Simulation summary

H4MnO2Cl2 [C2/m, monoclinic], uniaxially strained by +1.5% along [001] by DFT (PBEsol) (remark: not the ground state; doubtful) -> orientationally averaged effective hole mass (harmonic average) 1.822 m0
FeRhNi4 [Amm2], -1% biaxial strain in the (001) plane by PET-OMat-S (machine-learned potential) -> strain-induced change in total energy 2.423 meV/atom, half-trace of the in-plane stress tensor (compression negative) -3.397 GPa
Li2SrGeSe4 [I-42m, tetragonal], external pressure of 0.5 GPa by AM05 -> electron effective mass m* 0.38 m0
CoNiCu intermetallic [P4/nmm, tetragonal] by revTPSS -> mean density of states in a window of roughly ±0.2 eV centred on EF 0.831 states/eV per atom, degree of spin polarisation around EF -59.48 %, maximum spin magnetic moment on a single atom 1.721 μB
YbPd2Pt intermetallic [P4/mmm, tetragonal], -0.8% equibiaxial strain in (001) by r2SCAN meta-GGA (remark: doubtful) -> cell volume per atom 16.8 Å³ per atom
YTiPt2 intermetallic [P4/mmm, tetragonal], in the YHfPt2 lattice by LDA (VWN) -> mean density of states in a window of roughly ±0.2 eV centred on EF 0.861 states/eV per atom, average Fermi velocity 3.585 10⁵ m/s
AgInSn intermetallic [C2/m, monoclinic], ε = +2% along [001], all other strain components zero by mBEEF -> mean density of states in a window of roughly ±0.2 eV centred on EF 0.454 states/eV per atom
silver phosphide Ag3P11 [Cm, monoclinic], +1% equibiaxial strain in (100) by PBEsol+D3 -> calculated minimum direct energy gap 1.161 eV
LiMgPdSn-type CrFeCoGe, -0.8% equibiaxial strain in (001) by DFT (PBEsol) -> orbital magnetic moment μL of the most magnetic species -0.008 μB, strain-induced change in total energy 0.606 meV/atom, half-trace of the in-plane stress tensor (compression negative) -0.918 GPa
potassium iridium bromide K2IrBr5 [P4/mmm, tetragonal] by DFT-LDA -> cell volume per atom 29.8 Å³ per atom
Sc2GeO5 [C2/c, monoclinic], uniaxially strained by +1% along [010] by r2SCAN meta-GGA (remark: without LO-TO splitting) -> top zone-centre optical mode 841 cm-1
V5CdC2 [Immm] by DFT (PBEsol) -> mean density of states in a window of roughly ±0.2 eV centred on EF 0.597 states/eV per atom, modulus of rigidity (Hill average) 93.45 GPa, polycrystalline Young's modulus (Hill) 244.8 GPa, νH 0.309, longitudinal wave speed cL in a polycrystal 6.982 km s⁻¹, isotropic aggregate VS 3.668 km s⁻¹
Co2Ni2In2BiSb [Pm, monoclinic] by OFR2 -> mean density of states in a window of roughly ±0.2 eV centred on EF 0.625 states/eV per atom
KCO2H [Cmcm, orthorhombic], -2% equibiaxial strain in (100) by HSE06 hybrid DFT -> cell volume per atom 13.9 Å³ per atom
Co4ZnSi3 [R3] by OFR2 (remark: doubtful: it includes the strain energy of another functional's geometry) -> formation energy -0.42 eV per atom
Bi2AsSeCl [I-4m2, tetragonal] by PET-OMat-S (machine-learned potential) -> cell volume per atom 28.5 Å³ per atom
lead hafnium oxide Pb2HfO4 [I4/mmm, tetragonal], external pressure of 12 GPa by HSE06 hybrid DFT -> calculated electronic band gap 2.70 eV
radium cadmium phosphide RaCd2P2 [P-3m1, trigonal] by r2SCAN meta-GGA -> orientationally averaged effective hole mass (harmonic average) 0.190 m0
CdMgSSe [Pmm2, orthorhombic] by DFT (PBEsol) -> ρ_calc 4.063 g/cm^3, nearest-neighbor distance averaged over all atoms 2.524 Å, lattice constant a 4.176 Å, length of lattice vector b 4.179 Å, c 11.61 Å, average distance from the Mg site to its 4 nearest neighbors 2.488 Å
Ag12In3Bi intermetallic [Im-3m, cubic], uniaxially strained by -2.4% along [001] by DFT (PBEsol) (remark: doubtful: the k-mesh, or the interpolation on it, may be too coarse) -> mean density of states in a window of roughly ±0.4 eV centred on EF 0.299 states/eV per atom
InGaBi2 intermetallic [Ama2, orthorhombic] by MACE-MPA-0 (machine-learned potential) -> isotropic aggregate VS 1.321 km s⁻¹, elastic Debye temperature θD 134.1 K
barium gallium vanadium oxide Ba2GaVO6 [Fm-3m, cubic] by r2SCAN meta-GGA -> electron effective mass m* 1.75 m0
CeGaO3 [Pm-3m] by HSE06 hybrid DFT (remark: doubtful) -> calculated electronic band gap 3.58 eV
HfTa intermetallic [Pm-3m, cubic], -1.5% equibiaxial strain in (001) by HSE06 hybrid DFT (remark: without LO-TO splitting) -> top zone-centre optical mode 129 cm-1
BaYLiSSe2 [Cmcm, orthorhombic] by r2SCAN meta-GGA -> cell volume per atom 25.4 Å³ per atom
zinc magnesium sulfide ZnMg3S4 [P-43m, cubic] by WC -> modulus of rigidity (Hill average) 15.17 GPa, polycrystalline Young's modulus (Hill) 38.13 GPa, elastic modulus C11 47.94 GPa, elastic modulus C12 15.29 GPa, elastic modulus C44 14.44 GPa
gold silver sulfide AuAgS4 [P2/c, monoclinic] by HSE06 hybrid DFT -> lattice constant a 8.042 Å, length of lattice vector b 4.387 Å, c 8.562 Å, ρ_calc 5.610 g/cm^3, nearest-neighbor distance averaged over all atoms 2.182 Å, cell angle beta (conventional cell) 121.9 degrees
FeSi-type RuSi, under biaxial strain of +1.5% in the (111) plane, other dimensions fixed by MACE-MPA-0 (machine-learned potential) -> strain-induced change in total energy 8.134 meV/atom, half-trace of the in-plane stress tensor (compression negative) 6.109 GPa
Mn5CoNi intermetallic [R3m, rhombohedral] by DFT-LDA -> mean density of states in a window of roughly ±0.2 eV centred on EF 1.455 states/eV per atom
TaWCo9Cu intermetallic [R3m, rhombohedral] by r2SCAN meta-GGA -> bulk modulus B 234 GPa
Ag2AsOF5 [Imm2, orthorhombic] by LAK (remark: doubtful) -> orientationally averaged effective hole mass (harmonic average) 8.718 m0
Ag6Cu intermetallic [C2/m, monoclinic] by EAM (force field) -> modulus of rigidity (Hill average) 30.09 GPa, polycrystalline Young's modulus (Hill) 82.75 GPa, νH 0.375, longitudinal wave speed cL in a polycrystal 3.819 km s⁻¹, isotropic aggregate VS 1.709 km s⁻¹, elastic Debye temperature θD 226.1 K